Crystal & Symmetry & Case & Method & Remark & Result \\
\hline
SiO2 on the (0001) and (000-1) surfaces of 4H-SiC & - & Si atom (bonded to 3 O at 1.62 to 1.65 Å; 1.4 Å from the defect's centre; 4.6 Å into the amorphous SiO2 from the interface at the C face (000-1) of 4H-SiC) at an O vacancy (charge 0; 3.8 Å into the amorphous SiO2 from the interface at the C face (000-1) of 4H-SiC) in a stack & HSE06 ΔSCF & atoms' shifts narrowly missed their lab check; one small model of the interface; the frozen core made Si's shifts 12% too large in test molecules; includes this model's interface dipole & core-level Si 2p binding-energy shift (relative to the mean line inside the 4H-SiC without the defect) 2.04 eV \\
third transition state in the aqueous cleavage of the Si-Ge bond of SiH(GeH3)F-GeH3 (a cluster model of SiGe) by water & - & 3 further explicit waters, in pure water, associative path; at this point: H transfer & ωB97M-V/SMD//B3LYP-D4 & - & intrinsic atomic orbital charge on the central Si 1.30 e; intrinsic atomic orbital charge on the leaving Ge -0.18 e \\
P2O5-SiO2 glass with an atomic ratio Si:P of 8:1 (model composition Si32P4O74) & - & one NH3 molecule, one cell's bottleneck, ring atoms: 11 Si + 1 P + 12 O, center to nearest atom of undisturbed glass: 1.79 Å, shortest contact: N–Si 1.94 Å & r2SCAN+rVV10 & not checked against measurements; the glass is a bond-switching model & barrier to permeation (highest point of the easiest path through the glass, relative to the free gas) 0.08 eV; barrier to diffusion (highest point of the easiest path through the glass, relative to the lowest site) 0.79 eV; zero-point correction to the barrier to permeation 0.16 eV \\
wolfram & No. 223 & ruthenium diffusion via vacancies, substitutional on the W site, paired with V_W & r2SCAN meta-GGA & - & Bader charge of Ru (at the transition state) -0.75 e; magnetic moment of Ru (at the transition state) 0.0 μB; relaxation volume (at the transition state) -7.9 Å³; shortest Ru-W distance (at the transition state) 2.42 Å \\
gas-phase reaction SiCl(NMe2)3 → Si(NMe2)3 + Cl & - & - & ωB97M-V//PBE0-D3(BJ) & - & bond dissociation enthalpy at 298 K 508.2 kJ/mol; Gibbs energy of reaction at 298 K and 1 bar 466 kJ/mol; Gibbs energy of reaction at 500 K and 1 bar 437 kJ/mol; Gibbs energy of reaction at 700 K and 1 bar 408 kJ/mol \\
wurtzite AlN carrying Hf on the cation sublattice at 4.17% site occupancy and C on the anion sublattice at 4.17% site occupancy & - & 0 GPa, Al46Hf2C2N46 quasirandom supercell, single configuration, one polar domain & r2SCAN+rVV10 & - & clamped-ion piezoelectric constant e33 -0.41 C/m²; internal-strain part of the piezoelectric constant e33 2.36 C/m²; clamped-ion elastic constant C33 456 GPa \\
COH adspecies on the Si termination of tetragonal WSi2(112) & - & - & rev-vdW-DF2 & - & net Bader charge on the adsorbate -1.53 e; work function change on adsorption (one adsorbate per 1.24 nm²) 0.02 eV; highest harmonic wavenumber of the adsorbate 3580 cm-1 \\
magnesia & - & palladium at the magnesium position, global-minimum configuration found for each charge state & HSE06 hybrid DFT & not checked against measurements & relaxation volume (charge 0) 5.5 Å³ \\
beta-trisilicon tetranitride & No. 176 & oxygen at the nitrogen position paired with carbon at the silicon position, charge -2, spin 1/2, on the N site with 3 Si at a mean 1.74 Å, about C1 symmetry, nucleus: Si with 4 N at 1.74 to 1.76 Å, 2.92 Å from the atom with the most spin & DD-PBE0 on HSE06 geometries & the isotropic part lacks core polarization & isotropic ²⁹Si hyperfine coupling a -33.5 MHz; axial ²⁹Si hyperfine coupling b (A∥ = a + 2b) -2.78 MHz \\
amorphous SiO2 with 4.1 OH/nm² & - & triisobutylaluminium adsorbed, in-plane cell area 1.45 nm² & r2SCAN+rVV10 & one patch of a glass that a learned potential made; the slab has a lower form & change in the cell's dipole moment on adsorption (positive if its positive end points outward) -0.41 e Å; zero-point correction to the adsorption energy 0.03 eV; harmonic entropy of adsorption (250 °C, 1 bar) -220 J/(mol K) \\
S substituting for W at the coincidence interface of tetragonal WSi2(110) with Ta-terminated WC-type TaN(0001) & - & one solute atom per 0.71 nm², matched at 4:9 surface cells, rotated by 0.2°, TaN strained by 3.1% and 2.3% & r2SCAN meta-GGA & this method missed its lab check; an idealized interface, with no sites tried inside the TaN; the host has moments that may be an artifact; the conductor would break within itself first & Rice-Wang change in the work of separation per solute atom (negative if embrittling) (solute on the TaN fracture surface) -4.92 eV; change in the work of separation per area (solute on the TaN fracture surface) -1.11 J/m² \\
initially bare monoclinic ZrO2(-111), after replacing 5.3 O per nm² by 2 F each & - & 1.33 nm² cell & r2SCAN+rVV10 & - & shift of the vacuum level from the unmodified surface (against the potential deep in the slab) 1.85 eV \\